Computed values

A Hf atom (bonded to 4 O at 1.92 to 2.27 Å and 1 Si at 2.81 Å; 2.0 Å from the defect's centre; 1.6 Å into the amorphous HfSiO4 from the interface) at an O vacancy (charge 0; 2.8 Å into the amorphous HfSiO4 from the interface) in a stack of Si(001) with an overlayer of HfSiO4 was studied in PBEsol ΔSCF on HSE06 geometries (remark: atoms' shifts narrowly missed their lab check; one small model of the interface; includes a wider rearrangement of the stack; atoms move off their sites; a final state kept from drawing electrons into an empty level; the frozen core made Hf's shifts 21% too large in test molecules), where its core-level shift (CLS) of Hf 4f from its mean binding energy inside the pristine (defect-free) amorphous HfSiO4 equals -0.90 eV, its initial-state contribution to the Hf 4f core-level shift relative to the mean line position inside defect-free amorphous HfSiO4 equals -0.42 eV and its core-hole screening part of the hafnium 4f XPS peak shift from the mean position inside the defect-free amorphous HfSiO4 layer equals -0.48 eV. Within PBEsol ΔSCF on HSE06 geometries, a Hf atom (bonded to 6 O at 1.92 to 2.41 Å; 2.5 Å from the defect's centre; 0.6 Å into the amorphous HfO2 from the interface) at an O vacancy with added NH (charge +6; 1.6 Å into the amorphous InGaZn4O7 from the interface) in a stack of amorphous HfO2 on amorphous InGaZn4O7 (remark: atoms' shifts narrowly missed their lab check; one small model of the interface; includes a wider rearrangement of the stack; an unsure alignment; atoms move off their sites; the passivant doesn't stay bonded at the defect; the frozen core made Hf's shifts 21% too large in test molecules) is found to have a Hf 4f core-level shift relative to the same atom in the defect-free structure of 0.34 eV, an initial-state Hf 4f binding energy shift relative to the same atom in the defect-free structure of 0.30 eV and a Hf 4f ΔBE, final-state part (with defect minus without, same atom) of 0.04 eV. A Hf atom (bonded to 5 O at 1.97 to 2.29 Å; 1.9 Å from the defect's centre; 1.1 Å into the monoclinic HfO2 from the interface) at an O vacancy (charge +1; spin moment 1 μB; 0.7 Å into the monoclinic HfO2 from the interface) in a stack of m-HfO2(001)/a-SiO2 heterostructure was studied in HSE06 ΔSCF (remark: atoms' shifts narrowly missed their lab check; one small model of the interface; the mean of any spin-split line; the frozen core made Hf's shifts 21% too large in test molecules), where its Hf 4f core-level shift relative to the same atom in the defect-free structure equals 0.24 eV. A Hf atom (bonded to 6 O at 1.94 to 2.54 Å and 1 H at 2.10 Å; bonded to the added H; 1.3 Å into the orthorhombic Hf0.5Zr0.5O2 from the interface) at an O vacancy with added H (charge -1; 0.3 Å into the amorphous SiO2 from the interface) in a stack of orthorhombic Hf0.5Zr0.5O2(100) on amorphous SiO2 was studied in HSE06 ΔSCF (remark: atoms' shifts narrowly missed their lab check; one small model of the interface; the alloy is an ordered stand-in; atoms move off their sites; the frozen core made Hf's shifts 21% too large in test molecules), where its Hf 4f core-level shift relative to the same atom in the defect-free structure equals -0.65 eV.